* Co2N (space group P42/mnm, no. 136): DFT-r2SCAN reflectance (589 nm) 60.83 %, real part of the complex refractive index at 589 nm 3.826
* Mo2VSi3C6 (space group P3m1, no. 156): SCAN density of states within about 0.4 eV of the Fermi energy 0.299 states/eV per atom
* Ga2Co4MnV (space group R-3m, no. 166), R-3m order with 50% unlike pairs: DFT-PBEsol magnetization M 0.74 μB/atom
* Mg2PbS3 (space group P3m1, no. 156): MACE-MPA-0 (machine-learned potential) (remark: without LO-TO splitting) ω_max(Γ) 333 cm⁻¹
* Al2Mn (space group P4/mmm, no. 123): DFT-PBEsol density of states within about 0.2 eV of the Fermi energy 0.548 states/eV per atom, average Fermi velocity 3.812 10⁵ m/s, spin polarization near the Fermi level -5.42 %, shear modulus (VRH average) 77.77 GPa, modulus of elasticity (Hill average) 188.6 GPa, c11 244.4 GPa
* CoCa8 (space group Fm-3m, no. 225): DFT (LDA) (remark: doubtful) density of states within about 0.2 eV of the Fermi energy 0.641 states/eV per atom
* CuAg3S2 (space group I41/a, no. 88), -1.6% biaxial strain in the (001) plane: DFT-r2SCAN εzz (z normal to the (001) plane) 1.610 %
* Ta2CrGe3C6 (space group P3m1): MGGAC calculated Eg 0.00 eV
* Al5Ag3PtIr (space group P4mm, no. 99): MACE-MPA-0 (machine-learned potential) c44 17.94 GPa, Poisson's ratio νH in the Hill approximation 0.381, longitudinal wave speed cL in a polycrystal 3.927 km/s, shear sound speed (polycrystalline) 1.720 km/s, Debye temperature from elastic wave velocities 231.3 K
* Ag6AsPS6 (space group R3, no. 146), at 1.5 GPa: DFT-PBEsol mean atomic volume 19.5 Å³ per atom
* Pt2V2Se5Te3 (space group P3m1, no. 156): optB88-vdW (remark: doubtful: the average over energy may be far from the value at the Fermi level itself, and can even change the other way) density of states within about 0.4 eV of the Fermi energy 0.587 states/eV per atom
* Rb4TeSSe4 (space group Cm, no. 8): DFT-HSE06 calculated Eg^dir 1.820 eV
* FePt5Zn4 (space group P4/mmm): DFT-PBEsol mean atomic volume 13.9 Å³ per atom
* AgBC4N4 (space group P-43m): DFT-PBEsol calculated Eg^dir 4.260 eV
* CoIrRu4Si2 (space group P-4m2, no. 115): DFT-r2SCAN mean atomic volume 13.3 Å³ per atom
* TiMoPtSi3 (space group Amm2), +2.4% uniaxial strain along [001]: DFT-PBEsol calculated Eg 0.00 eV
* ReCsCl6 (space group R-3m, no. 166), at 1 GPa: TASK density of states within about 0.2 eV of the Fermi energy 0.572 states/eV per atom, spin polarization near the Fermi level 100 %, maximum spin magnetic moment on a single atom 1.923 Bohr magnetons
* Ga2Ni4YLa (space group P-6m2, no. 187): DFT-HSE06 density of states within about 0.2 eV of the Fermi energy 0.462 states/eV per atom, shear modulus (VRH average) 36.49 GPa, modulus of elasticity (Hill average) 96.93 GPa, c11 181.6 GPa, c12 87.29 GPa, c13 52.59 GPa
* Ga3In4P6Sb (space group R3m, no. 160): DFT-HSE06 conduction-band effective mass 0.09 mₑ
* TaHfScO6 (space group P-31c, no. 163): DFT-PBEsol lowest optical phonon frequency at Γ (imaginary shown as negative) 49.03 cm⁻¹, average high-frequency dielectric constant 5.087, orientationally averaged refractive index in the long-wavelength limit 2.255, linear birefringence (e-ray index minus o-ray index) -0.236
* GaMnMoC (space group P-3m1, no. 164): DFT-HSE06 (remark: doubtful; without LO-TO splitting) ω_max(Γ) 666 cm⁻¹
* ordered SrTe0.75S0.25 (space group Pm-3m, no. 221), +1% uniaxial strain along [001]: PBE0 calculated Eg^dir 3.472 eV
* NbLaPb2O6 (space group C2/m, no. 12): revTPSS (remark: doubtful: it includes the strain energy of another functional's geometry) E_form -2.18 eV/atom
* BaTiO3 (space group Amm2), +1.5% shear strain between [010] and [100]: DFT-HSE06 calculated Eg^dir 4.359 eV, total energy per atom referenced to zero strain 1.142 meV per atom, stress in shear 1.883 GPa; vs observed: unstrained BaTiO3 (tetragonal, P4mm): smallest direct gap = 3.13 eV (single crystal, 298 K, from k^2 extrapolation, optical absorption edge)